When Cu₃H₄Li [Pmn2₁] is calculated with HSE06, the magnetization M is 0.00 μ_B/atom.
When BaAgHSe [P4/nmm] is calculated with r2SCAN, the magnetization M is 0.00 μ_B/atom.
When CoMnSi₄ [C2/m] is calculated with r2SCAN, the magnetization M is 0.00 μ_B/atom.
When C₁₀MgSi₁₀ [R3m] is calculated with PBEsol, the magnetization M is 0.00 μ_B/atom.